DFT results

According to HSE06 with spin–orbit coupling, electrons in MgB4 (Pnma) has an absolute Seebeck coefficient S(T = 300 K) at doping level N = 1e+18 cm⁻³ of -565 μV K⁻¹, an absolute Seebeck coefficient S(T = 300 K) at doping level N = 1e+19 cm⁻³ of -368 μV K⁻¹, an absolute Seebeck coefficient S(T = 300 K) at doping level N = 1e+20 cm⁻³ of -180 μV K⁻¹ and an absolute Seebeck coefficient S(T = 300 K) at doping level N = 1e+21 cm⁻³ of -47 μV K⁻¹. At the r2SCAN with spin–orbit coupling level, electron transport in CuHg2AlSe4 (#82) (remark: The undoped crystal's own electrons and holes change the coefficient by 10 μV/K or more up to 10¹⁸ per cm³ at 600 K and up to 10¹⁹ at 900 K, and the second set's often at heavier doping and lower temperature too. Those values hang on the gap, and on giving electrons and holes the same relaxation time. r2SCAN usually makes a gap too narrow. HSE06 gives these bands a gap of 0.82 eV) shows an absolute Seebeck coefficient S(T = 300 K) at doping level N = 1e+18 cm⁻³ of -119 μV K⁻¹ and an absolute Seebeck coefficient S(T = 300 K) at doping level N = 1e+19 cm⁻³ of -47 μV K⁻¹. At the r2SCAN with spin–orbit coupling level, electrons in CuAl3As2Se2 (P-4m2) shows an absolute Seebeck coefficient S(T = 300 K) at doping level N = 1e+18 cm⁻³ of -494 μV K⁻¹, an absolute Seebeck coefficient S(T = 300 K) at doping level N = 1e+19 cm⁻³ of -299 μV K⁻¹, an absolute Seebeck coefficient S(T = 300 K) at doping level N = 1e+20 cm⁻³ of -125 μV K⁻¹ and an absolute Seebeck coefficient S(T = 300 K) at doping level N = 1e+21 cm⁻³ of -33 μV K⁻¹. According to r2SCAN with spin–orbit coupling, electrons in ScSb3S6 (P21/m) (remark: The undoped crystal's own electrons and holes change the coefficient by 10 μV/K or more up to 10¹⁸ per cm³ at 900 K, and the second set's often at heavier doping and lower temperature too. Those values hang on the gap, and on giving electrons and holes the same relaxation time. r2SCAN usually makes a gap too narrow. HSE06 gives these bands a gap of 1.38 eV) has an absolute Seebeck coefficient S(T = 300 K) at doping level N = 1e+18 cm⁻³ of -504 μV K⁻¹, an absolute Seebeck coefficient S(T = 300 K) at doping level N = 1e+19 cm⁻³ of -307 μV K⁻¹, an absolute Seebeck coefficient S(T = 300 K) at doping level N = 1e+20 cm⁻³ of -122 μV K⁻¹ and an absolute Seebeck coefficient S(T = 300 K) at doping level N = 1e+21 cm⁻³ of -19 μV K⁻¹. At the HSE06 with spin–orbit coupling level, electron transport in Na3In(PO4)2 (#12) shows an absolute Seebeck coefficient S(T = 300 K) at doping level N = 1e+18 cm⁻³ of -409 μV K⁻¹, an absolute Seebeck coefficient S(T = 300 K) at doping level N = 1e+19 cm⁻³ of -218 μV K⁻¹ and an absolute Seebeck coefficient S(T = 300 K) at doping level N = 1e+20 cm⁻³ of -72 μV K⁻¹. According to r2SCAN with spin–orbit coupling, electrons in anti-Ruddlesden–Popper Ba4As2O (I4/mmm) (remark: The undoped crystal's own electrons and holes change the coefficient by 10 μV/K or more up to 10¹⁸ per cm³ at 900 K, and the second set's often at heavier doping and lower temperature too. Those values hang on the gap, and on giving electrons and holes the same relaxation time. r2SCAN usually makes a gap too narrow. HSE06 gives these bands a gap of 1.13 eV) has an absolute Seebeck coefficient S(T = 300 K) at doping level N = 1e+18 cm⁻³ of -350 μV K⁻¹, an absolute Seebeck coefficient S(T = 300 K) at doping level N = 1e+19 cm⁻³ of -166 μV K⁻¹ and an absolute Seebeck coefficient S(T = 300 K) at doping level N = 1e+20 cm⁻³ of -49 μV K⁻¹. According to HSE06 with spin–orbit coupling, electron transport in ZrS2 (#186) has an absolute Seebeck coefficient S(T = 300 K) at doping level N = 1e+18 cm⁻³ of -658 μV K⁻¹, an absolute Seebeck coefficient S(T = 300 K) at doping level N = 1e+19 cm⁻³ of -460 μV K⁻¹, an absolute Seebeck coefficient S(T = 300 K) at doping level N = 1e+20 cm⁻³ of -267 μV K⁻¹ and an absolute Seebeck coefficient S(T = 300 K) at doping level N = 1e+21 cm⁻³ of -96 μV K⁻¹. At the HSE06 with spin–orbit coupling level, mobile holes (h⁺) in Sr4SnO6 (#167) (remark: The holes are so heavy that they may hop rather than move in bands, which the calculation assumes) shows an absolute Seebeck coefficient S(T = 300 K) at doping level N = 1e+18 cm⁻³ of 813 μV K⁻¹, an absolute Seebeck coefficient S(T = 300 K) at doping level N = 1e+19 cm⁻³ of 615 μV K⁻¹, an absolute Seebeck coefficient S(T = 300 K) at doping level N = 1e+20 cm⁻³ of 417 μV K⁻¹ and an absolute Seebeck coefficient S(T = 300 K) at doping level N = 1e+21 cm⁻³ of 220 μV K⁻¹.